Calculated properties

strontium bismuth arsenide (Sr3BiAs) (space group P21/c) by r2SCAN shifted to the HSE06 gap with spin–orbit coupling → principal refractive index at 589 nm (axis inclined 11° to c) 3.08, nb(589 nm) 3.37, n(589 nm) at 21° from the a axis 3.60
C10H16O (space group P21) by r2SCAN+rVV10 shifted to the HSE06 gap → n(589 nm) at 3° from the a axis 1.61, nb(589 nm) 1.63, index of refraction at 589 nm almost perpendicular to the ab-plane 1.63
KGaPH (space group P3m1) by r2SCAN shifted to the HSE06 gap → ordinary refractive index at 589 nm 2.75, index of refraction for c-polarized light (589 nm) 2.29
RaCo2(AsO4)2 (space group R-3) by r2SCAN+U shifted to the HSE06 gap → ordinary refractive index at 589 nm 1.88, index of refraction for c-polarized light (589 nm) 1.86
bismuth indium telluride (BiInTe) (space group Pnma) by r2SCAN shifted to the HSE06 gap with spin–orbit coupling → refractive index at 589 nm for light polarized along a 5.01, nb(589 nm) 3.83, index of refraction for c-polarized light (589 nm) 4.14
magnesium gallium arsenide (Mg3GaAs3) (space group Pnma) by r2SCAN shifted to the HSE06 gap → refractive index at 589 nm for light polarized along a 4.61, nb(589 nm) 4.12, index of refraction for c-polarized light (589 nm) 4.82
Nb3TeICl6 (space group P3m1) by r2SCAN+rVV10 shifted to the HSE06 gap → ordinary refractive index at 589 nm 2.39, index of refraction for c-polarized light (589 nm) 2.79
LiMn2P3O10 (space group P21/m) by r2SCAN+U shifted to the HSE06 gap → n(589 nm) at 17° from the a axis 1.65, principal refractive index at 589 nm (axis inclined 25° to c) 1.66, nb(589 nm) 1.67
lithium calcium plutonium fluoride (LiCaPuF8) (space group C2) by r2SCAN shifted to the HSE06 gap → n(589 nm) at 25° from the a axis 1.64, principal refractive index at 589 nm (axis inclined 62° to c) 1.70, nb(589 nm) 1.71
stannite Cu2CdSiTe4 (space group I-42m) by r2SCAN+rVV10 shifted to the HSE06 gap → ordinary refractive index at 589 nm 3.72, index of refraction for c-polarized light (589 nm) 3.92
RbSCl3 (space group P-1) by r2SCAN+rVV10 shifted to the HSE06 gap → n(589 nm) at 39° from the b axis 1.59, principal refractive index at 589 nm (axis inclined 50° to c) 1.98, n(589 nm) at 36° from the a axis 2.11
Na3Pm2HoSe6 (space group C2/m) by r2SCAN+rVV10 shifted to the HSE06 gap → RI (λ = 589 nm, ⊥ ab plane) 2.43, nb(589 nm) 2.61, refractive index at 589 nm for light polarized along a 2.61
RbAs4F13 (space group I-4) by r2SCAN shifted to the HSE06 gap → ordinary refractive index at 589 nm 1.55, index of refraction for c-polarized light (589 nm) 1.58
zinc zirconium fluoride (Zn2ZrF8) (space group C2/m) by r2SCAN shifted to the HSE06 gap → index of refraction at 589 nm almost perpendicular to the ab-plane 1.51, nb(589 nm) 1.54, n(589 nm) at 3° from the a axis 1.54
potassium rhenium oxide (K4ReO5) (space group I4) by r2SCAN shifted to the HSE06 gap → ordinary refractive index at 589 nm 2.26, index of refraction for c-polarized light (589 nm) 1.83
Li3Sm2DySe6 (space group C2/m) by r2SCAN shifted to the HSE06 gap → RI (λ = 589 nm, ⊥ ab plane) 2.57, refractive index at 589 nm for light polarized along a 2.72, nb(589 nm) 2.72
LiNpVO6 (space group P-1) by r2SCAN shifted to the HSE06 gap → n(589 nm) at 16° from the b axis 1.93, n(589 nm) at 26° from the a axis 1.95, principal refractive index at 589 nm (axis inclined 24° to c) 1.99
SrMn3O(PO4)3 (space group P21/m) by r2SCAN+U shifted to the HSE06 gap → n(589 nm) at 22° from the a axis 1.78, principal refractive index at 589 nm (axis inclined 29° to c) 2.01, nb(589 nm) 2.01
magnesium nickel fluoride (MgNiF6) (space group R-3) by r2SCAN+U shifted to the HSE06 gap → ordinary refractive index at 589 nm 1.79, index of refraction for c-polarized light (589 nm) 1.81
silver neptunium titanium oxide (AgNpTiO6) (space group P-31c) by r2SCAN shifted to the HSE06 gap with spin–orbit coupling → ordinary refractive index at 589 nm 2.61, index of refraction for c-polarized light (589 nm) 2.89
C2H9MnNO7P2 (space group Cc) by r2SCAN+U+rVV10 shifted to the HSE06 gap → nb(589 nm) 1.65, refractive index at 589 nm nearly normal to the bc plane 1.66, principal refractive index at 589 nm (axis inclined 7° to c) 1.67
Pb2(CO3)(S2O3) (space group Pnma) by r2SCAN shifted to the HSE06 gap with spin–orbit coupling → refractive index at 589 nm for light polarized along a 2.09, nb(589 nm) 2.27, index of refraction for c-polarized light (589 nm) 2.23
Pb2FePuO8 (space group Cmmm) by r2SCAN shifted to the HSE06 gap → refractive index at 589 nm for light polarized along a 2.50, nb(589 nm) 2.36, index of refraction for c-polarized light (589 nm) 2.63
NaLiSnSe2 (space group C2/m) by r2SCAN+rVV10 shifted to the HSE06 gap → n(589 nm) at 4° from the a axis 2.78, nb(589 nm) 2.80, index of refraction at 589 nm almost perpendicular to the ab-plane 3.03